MnCoAl2 in No. 139, double counting: fixed, bands: r2scan, kelvin: 600; r2SCAN+DMFT at 600 K with a fixed double counting; magnetic-ion PDOS normalized to the total DOS at the poorer DMFT gap edge (0 when the gap is absent or determined by a wide band): 0.00 %
perovskite BaSnO3(100) surface; r2SCAN+rVV10; E_surf: 1.42 J/m2
NdMgNi4H7 in No. 216; r2SCAN meta-GGA; volume: 8.5 Å³ per atom
Ca2BiMnO6(111) surface in No. 2; r2SCAN meta-GGA (remark: perhaps lowered by a distortion); E_surf: 0.76 J/m2
YTh2B6C3 in No. 191; derived from the RPA on the volume (on r2SCAN's orbitals); volumetric thorium density ρ_Th (RPA): 5.46 g/cm3
Co2P5O16 in No. 13; r2SCAN+U; calculated min. direct gap: 0.38 eV
BaSn2Cl6 in No. 162; r2SCAN+rVV10; bulk modulus B0: 25 GPa
α-RbN3; HSE06 hybrid DFT; calculated energy band gap: 5.54 eV